RPBE run on SiH3Cl adsorbed on the clean NiAl(110) surface, coverage 1.08 per nm², intact (remark: partly dissociated, with a bond stretched by over 18%; at best metastable, as a reacted form is lower in r2SCAN+rVV10) finished: d_min(Si_ads-Ni_surf) = 2.32 Å
rev-vdW-DF2 run on SiClF2 adsorbed on Ni-terminated δ-Ni2Si(100) (axes b < a < c) finished: d_min(Si–Ni), adsorbate Si to surface Ni = 2.20 Å, d_min(Cl–Ni), adsorbate Cl to surface Ni = 2.28 Å, F–Si bond distance in the adsorbate = 1.61 Å, Si–Cl bond distance in the adsorbate = 2.23 Å
rev-vdW-DF2 run on SiH2Cl adsorbed on Ni(111) finished: d_min(Si–Ni), adsorbate Si to surface Ni = 2.18 Å, d_min(H–Ni), adsorbate H to surface Ni = 1.55 Å, Si–H bond distance in the adsorbate = 1.79 Å, Si–Cl bond distance in the adsorbate = 2.05 Å
RPBE run on Si2H6/NiSi(010) adsorption system, bare substrate, Pnma axes with b < a and b < c, coverage 0.89 per nm², intact (remark: the thin slab distorts; the surface is metastable, as it has a lower form; at best metastable, as a reacted form is lower in r2SCAN+rVV10) finished: d_min(Si_ads-Ni_surf) = 2.33 Å